Calculated properties

compound	space group	method	maximum long-time d-shell magnetic moment in the paramagnetic phase [μ_B]	largest unscreened (instantaneous) d-shell local moment [μ_B]
ZrFe₂O₅	Cmcm	PBEsol+DMFT	4.716	4.742